Computed values

Within r2SCAN, CuPtZn2 (Pmmn, No. 59) is found to have a bulk modulus of 159 GPa.
HfTe2 (P63mc, No. 186) was studied in r²SCAN+rVV10, where its states at the Fermi level equals 0.14 per eV per atom.
Within r²SCAN+rVV10, C18H20Au2N8 (P-1, No. 2) is found to have an electrons per atom (filled shells, Au 5d) of 9.5, a band centre from the valence band top (filled shells, Au 5d) of -2.15 eV, an electrons per atom (filled shells, C 2p) of 2.7, a band centre from the valence band top (filled shells, C 2p) of -4.51 eV, an electrons per atom (filled shells, N 2p) of 3.6 and a band centre from the valence band top (filled shells, N 2p) of -3.66 eV.
Within r²SCAN+rVV10, Tl4Ho3PuS8 (R-3m) is found to have an electron density of states mass of 11 m_e, an effective density of conduction states at 300 K of 8.5e+20 per cm³, a distance to the next conduction band of its spin of 0.01 eV, a hole density of states mass of 14 m_e, an effective density of valence states at 300 K of 1.3e+21 per cm³ and a distance to the next valence band of its spin of 0.11 eV.